Simulation summary

DFT-r2SCAN run on tetragonal Ti4S5 (I4/m) finished: mean density of states in a window of roughly ±0.2 eV centred on EF = 0.761 states/eV per atom
DFT-r2SCAN run on orthorhombic Nb2PtAu (Cmmm) finished: mean density of states in a window of roughly ±0.2 eV centred on EF = 0.580 states/eV per atom, ⟨vF⟩ = 5.365 10⁵ m/s, ħω_p (directional average) = 5.971 eV, directionally averaged resistivity–mean free path product = 9.536 10⁻¹⁶ Ω m²
DFT-PBEsol run on cubic TaNi5 (F-43m), +2.4% uniaxial deformation along [111], cell otherwise fixed finished: mean density of states in a window of roughly ±0.2 eV centred on EF = 0.773 states/eV per atom, energy relative to the unstrained structure = 8.174 meV atom⁻¹, uniaxial normal stress (compression negative) = 9.219 GPa
DFT-HSE06 run on orthorhombic Zr2Ti2CoIrSi4 (C222) finished: mean density of states in a window of roughly ±0.2 eV centred on EF = 0.373 states/eV per atom, spin polarisation near the Fermi level = 21.51 %, maximum atom-resolved spin moment = 1.675 μ_B